DFT results

- La-Au-Cd compound LaAu2Cd2 (I4/mmm), on the lattice of LaAu2Zn2: WC density of states within about 0.2 eV of the Fermi level 0.578 states/eV per atom